A surface O atom (bonded to Al, and to Mo of the adsorbate; 0.6 Å above the adsorbate-free surface's top heavy atom) beside the adsorbed product of the step O-H* + MoCl5 → O-MoCl4* + HCl on hydroxylated alpha-phase Al$_2$O$_3$ (0001) with 15.3 × 10¹⁴ bridging OH groups per cm² (coverage 0.73 per nm²) was studied in PBEsol ΔSCF on r2SCAN+rVV10 geometries (remark: its lab check passed, but had no case like this; the product may have lower forms), where its O 1s BE (vs. E$_{vac}$ of the adsorbate-free surface, one-point calibration to experiment) equals 536.08 eV and its O 1s BE shift from the substrate signal equals 1.74 eV.
Within r2SCAN ΔSCF on r2SCAN+rVV10 geometries, an O atom (in C5H9O2; bonded to H and C; donating an H bond to O) of reacted acetylacetone (enol) (turned into C5H9O2 (with H from the slab, on Si)) on 2×1-reconstructed Si(100) slab with both atoms of every dimer singly H-terminated (coverage 0.85 per nm²) (remark: other products may be lower) is found to have an O 1s BE (vs. E$_{vac}$ of the adsorbate-free surface, one-point calibration to experiment) of 537.36 eV.
Within r2SCAN ΔSCF on r2SCAN+rVV10 geometries, an O atom (in a molecule with no bond to the surface; bonded to S; accepting 2 H bonds from O) of intact adsorbed MeSO3H on α-cristobalite SiO2(101) with 4.9 single silanols per nm² (coverage 0.61 per nm²) (remark: its lab check passed, but had no case like this) is found to have an O 1s BE (vs. E$_{vac}$ of the adsorbate-free surface, one-point calibration to experiment) of 537.99 eV, an O 1s BE shift from the substrate signal of 0.02 eV, an initial-state contribution to the substrate-referenced oxygen 1s binding-energy shift of 0.01 eV and a final-state component of the O 1s CLS (referenced to the substrate line) of 0.01 eV.
An O atom (bonded to Mo, and to Hf of the surface) of intact adsorbed MoO2Cl2 on pristine monoclinic HfO$_2$(001) (coverage 0.95 per nm²) was studied in r2SCAN ΔSCF on r2SCAN+rVV10 geometries (remark: its lab check passed, but had no case like this; the surface is metastable, as it has a lower form; partly dissociated, with a bond stretched by over 18%; at best metastable, as a reacted form is lower; a bond of the surface opens), where its O 1s BE (vs. E$_{vac}$ of the adsorbate-free surface, one-point calibration to experiment) equals 536.39 eV, its O 1s BE shift from the substrate signal equals 0.34 eV, its initial-state contribution to the substrate-referenced oxygen 1s binding-energy shift equals 0.56 eV and its final-state component of the O 1s CLS (referenced to the substrate line) equals -0.22 eV.